Simulation summary

| compound | system | theory | remark | result |
|---|---|---|---|---|
| a-InGaZnO$_{4}$ cooled at a rate of 3 × 10¹² K/s | O atom (neighbours Ga at 1.93 Å (which has 4 O), Ga at 1.98 Å (5 O), Zn at 2.06 Å (4 O), In at 2.33 Å (6 O); 2.44 Å from the defect) at an O vacancy (charge 0; the missing O was bonded to 1 In, 1 Ga and 2 Zn; nearest metals Zn at 1.4 Å, Zn at 1.7 Å, In at 2.3 Å, Ga at 2.7 Å and Ga at 3.1 Å), broadening = 1 eV, energy calibrated to expt. ZnO peak | LAK with a full core hole on r2SCAN geometries | not checked against measurements; a learned potential made the glass; includes a lasting rearrangement of the glass | O K-edge XANES peak height (absolute cross section, peak 1 of 3) 1.41 Mb; peak absorption cross section at the oxygen K edge (2nd peak out of 3) 0.66 Mb; absolute height of the 3rd of 3 oxygen K-edge absorption peaks 0.64 Mb |
| amorphous 1:1:2 indium-gallium-zinc oxide | O atom (neighbours Ga at 1.84 Å (which has 4 O), Zn at 1.91 Å (4 O), In at 2.12 Å (5 O)), quenched sample no. 3, free of defects, convolved with a 1 eV broadening function, energies calibrated on the observed peak of ZnO | r2SCAN with a full core hole | not checked against measurements; a learned potential made the glass | O K-edge XANES peak height (absolute cross section, peak 1 of 2) 0.83 Mb; peak absorption cross section at the oxygen K edge (2nd peak out of 2) 1.10 Mb |
| amorphous In-Ga-Zn oxide (In:Ga:Zn = 3:1:2) | O atom (neighbours Ga at 1.86 Å (which has 4 O), Ga at 1.96 Å (4 O), In at 2.27 Å (5 O), In at 2.57 Å (6 O); 2.08 Å from the defect) at an O vacancy (charge 0; the missing O was bonded to 1 In, 2 Ga and 1 Zn; nearest metals In at 1.7 Å, Ga at 2.0 Å, Zn at 2.1 Å, Ga at 2.2 Å and In at 3.7 Å), 1 eV broadening, energy scale calibrated to ZnO's measured peak | r2SCAN with a full core hole | not checked against measurements; a learned potential made the glass; it may ionize in a larger cell | O K-edge XANES peak height (absolute cross section, peak 1 of 3) 1.13 Mb; peak absorption cross section at the oxygen K edge (2nd peak out of 3) 0.81 Mb; absolute height of the 3rd of 3 oxygen K-edge absorption peaks 0.58 Mb |
| amorphous In-Ga mixed oxide with a molar In-to-Ga ratio of 3:1 | O atom (neighbours Ga at 1.94 Å (which has 6 O), In at 2.06 Å (6 O), In at 2.12 Å (6 O)), quenched sample no. 4, free of defects, convolved with a 1 eV broadening function, energies calibrated on the observed peak of ZnO | r2SCAN with half a core hole | not checked against measurements; a learned potential made the glass | O K-edge XANES peak height (absolute cross section, peak 1 of 5) 0.79 Mb; peak absorption cross section at the oxygen K edge (2nd peak out of 5) 0.84 Mb; absolute height of the 3rd of 5 oxygen K-edge absorption peaks 0.88 Mb; O K-edge absorption cross section at the 4th of 5 peaks 0.91 Mb; O K-edge absorption cross section at the 5th of 5 peaks 0.59 Mb |
| amorphous 4:1:1 indium-gallium-zinc oxide | mean spectrum of 8 random O atoms, quenched sample no. 4, free of defects, convolved with a 1 eV broadening function, energies calibrated on the observed peak of ZnO | r2SCAN with a full core hole | not checked against measurements; a learned potential made the glass | O K-edge XANES peak height (absolute cross section, peak 1 of 2) 0.94 Mb; peak absorption cross section at the oxygen K edge (2nd peak out of 2) 0.86 Mb |
| amorphous In-Ga-Zn oxide (In:Ga:Zn = 10:1:1) | O atom (neighbours In at 2.15 Å (which has 6 O), In at 2.22 Å (6 O), In at 2.26 Å (6 O), In at 2.34 Å (5 O); 3.87 Å from the defect) at an O vacancy (charge +2; the missing O was bonded to 3 In and 1 Zn; nearest metals In at 2.5 Å, In at 2.5 Å, In at 2.6 Å, Zn at 2.7 Å and In at 3.3 Å), 1 eV broadening, energy scale calibrated to ZnO's measured peak | LAK with a full core hole on r2SCAN geometries | not checked against measurements; a learned potential made the glass | O K-edge XANES peak height (absolute cross section, peak 1 of 3) 1.28 Mb; peak absorption cross section at the oxygen K edge (2nd peak out of 3) 0.75 Mb; absolute height of the 3rd of 3 oxygen K-edge absorption peaks 0.37 Mb |
| amorphous 1:3:2 indium-gallium-zinc oxide | O atom (neighbours Ga at 1.93 Å (which has 4 O), Ga at 1.96 Å (3 O), Ga at 2.01 Å (4 O), In at 2.41 Å (5 O); 2.36 Å from the defect) at an O vacancy (charge 0; the missing O was bonded to 3 Ga; nearest metals Ga at 1.4 Å, Ga at 1.7 Å, Ga at 2.1 Å, Ga at 3.5 Å and Ga at 3.5 Å), broadening = 1 eV, energy calibrated to expt. ZnO peak | r2SCAN with a full core hole | not checked against measurements; a learned potential made the glass | O K-edge XANES peak height (absolute cross section, peak 1 of 3) 1.34 Mb; peak absorption cross section at the oxygen K edge (2nd peak out of 3) 0.99 Mb; absolute height of the 3rd of 3 oxygen K-edge absorption peaks 0.83 Mb |
| amorphous In-Ga-Zn oxide (In:Ga:Zn = 4:2:3) | O atom (of a hydroxyl; neighbours Zn at 1.89 Å (which has 4 O), Zn at 1.93 Å (4 O); H at 0.977 Å; 0.98 Å from the defect) at interstitial H (charge +1; as a hydroxyl; nearest metals Zn at 2.4 Å, Zn at 2.5 Å, Zn at 2.6 Å, In at 2.8 Å and In at 3.6 Å), 1 eV broadening, energy scale calibrated to ZnO's measured peak | r2SCAN with half a core hole | not checked against measurements; a learned potential made the glass; includes a lasting rearrangement of the glass | O K-edge XANES peak height (absolute cross section, peak 1 of 2) 1.42 Mb; peak absorption cross section at the oxygen K edge (2nd peak out of 2) 0.66 Mb |
| In$_{2}$O$_{3}$ in the amorphous state | O atom (neighbours In at 2.06 Å (which has 5 O), In at 2.17 Å (5 O), In at 2.23 Å (5 O), In at 2.45 Å (6 O)), quenched sample no. 2, free of defects, convolved with a 1 eV broadening function, energies calibrated on the observed peak of ZnO | r2SCAN with half a core hole | not checked against measurements; a learned potential made the glass | O K-edge XANES peak height (absolute cross section, peak 1 of 3) 1.15 Mb; peak absorption cross section at the oxygen K edge (2nd peak out of 3) 1.26 Mb; absolute height of the 3rd of 3 oxygen K-edge absorption peaks 0.41 Mb |
| amorphous 2:2:1 indium-gallium-zinc oxide | O atom (neighbours Ga at 1.92 Å (which has 5 O), In at 2.05 Å (5 O), In at 2.12 Å (6 O)), quenched sample no. 4, free of defects, convolved with a 1 eV broadening function, energies calibrated on the observed peak of ZnO | LAK with a full core hole on r2SCAN geometries | not checked against measurements; a learned potential made the glass | O K-edge XANES peak height (absolute cross section, peak 1 of 4) 1.09 Mb; peak absorption cross section at the oxygen K edge (2nd peak out of 4) 0.69 Mb; absolute height of the 3rd of 4 oxygen K-edge absorption peaks 0.67 Mb; O K-edge absorption cross section at the 4th of 4 peaks 0.38 Mb |
| Ga$_{2}$O$_{3}$ in the amorphous state | O atom (of a hydroxyl; neighbours Ga at 1.86 Å (which has 4 O), Ga at 1.96 Å (5 O); H at 0.994 Å; 0.99 Å from the defect) at interstitial H (charge +1; as a hydroxyl; nearest metals Ga at 2.4 Å, Ga at 2.5 Å, Ga at 2.6 Å, Ga at 2.7 Å and Ga at 3.2 Å), broadening = 1 eV, energy calibrated to expt. ZnO peak | r2SCAN with a full core hole | not checked against measurements; a learned potential made the glass | O K-edge XANES peak height (absolute cross section, peak 1 of 2) 1.12 Mb; peak absorption cross section at the oxygen K edge (2nd peak out of 2) 1.43 Mb |
| amorphous 2:1:1 indium-gallium-zinc oxide | O atom (neighbours In at 2.07 Å (which has 5 O), In at 2.11 Å (5 O), In at 2.18 Å (6 O)), quenched sample no. 1, free of defects, convolved with a 1 eV broadening function, energies calibrated on the observed peak of ZnO | r2SCAN with half a core hole | not checked against measurements; a learned potential made the glass | O K-edge XANES peak height (absolute cross section, peak 1 of 3) 1.01 Mb; peak absorption cross section at the oxygen K edge (2nd peak out of 3) 0.82 Mb; absolute height of the 3rd of 3 oxygen K-edge absorption peaks 0.88 Mb |
| amorphous In-Zn oxide (In:Zn = 1:3) | O atom (neighbours Zn at 1.98 Å (which has 4 O), Zn at 2.09 Å (4 O), In at 2.13 Å (5 O), In at 2.14 Å (5 O)), defect-free, quenched sample 3, rearranged to a lower form, 1 eV broadening, energy scale calibrated to ZnO's measured peak | r2SCAN with a full core hole | not checked against measurements; a learned potential made the glass | O K-edge XANES peak height (absolute cross section, peak 1 of 3) 0.74 Mb; peak absorption cross section at the oxygen K edge (2nd peak out of 3) 0.92 Mb; absolute height of the 3rd of 3 oxygen K-edge absorption peaks 0.99 Mb |
| amorphous In-Ga-Zn oxide (In:Ga:Zn = 5:1:6) | O atom (neighbours Zn at 2.01 Å (which has 4 O), In at 2.14 Å (5 O), In at 2.23 Å (5 O), In at 2.32 Å (6 O)), defect-free, quenched sample 4, 1 eV broadening, energy scale calibrated to ZnO's measured peak | r2SCAN with a full core hole | not checked against measurements; a learned potential made the glass | O K-edge XANES peak height (absolute cross section, peak 1 of 2) 1.00 Mb; peak absorption cross section at the oxygen K edge (2nd peak out of 2) 1.04 Mb |
| amorphous In-Zn mixed oxide with a molar In-to-Zn ratio of 1:1 | O atom (neighbours Zn at 2.02 Å (which has 4 O), In at 2.11 Å (6 O), In at 2.14 Å (6 O), In at 2.19 Å (6 O)), quenched sample no. 3, free of defects, convolved with a 1 eV broadening function, energies calibrated on the observed peak of ZnO | r2SCAN with a full core hole | not checked against measurements; a learned potential made the glass | O K-edge peak absorption cross section (single peak) 0.97 Mb |
| amorphous In-Ga oxide (In:Ga = 1:1) | O atom (neighbours Ga at 1.90 Å (which has 5 O), Ga at 2.01 Å (5 O), Ga at 2.07 Å (5 O), In at 2.26 Å (6 O)), defect-free, quenched sample 1, 1 eV broadening, energy scale calibrated to ZnO's measured peak | r2SCAN with half a core hole | not checked against measurements; a learned potential made the glass | O K-edge XANES peak height (absolute cross section, peak 1 of 4) 1.20 Mb; peak absorption cross section at the oxygen K edge (2nd peak out of 4) 0.93 Mb; absolute height of the 3rd of 4 oxygen K-edge absorption peaks 1.12 Mb; O K-edge absorption cross section at the 4th of 4 peaks 0.48 Mb |